When monoclinic CrFe$_{3}$Co$_{8}$ (space group Cm) is calculated with MEAM (force field) (remark: doubtful: the cell and its end members may not have kept one structure), the excess enthalpy over a mechanical mixture of Cmcm CrCo$_{2}$ and Cmcm FeCo$_{2}$ is 3.841 meV/atom.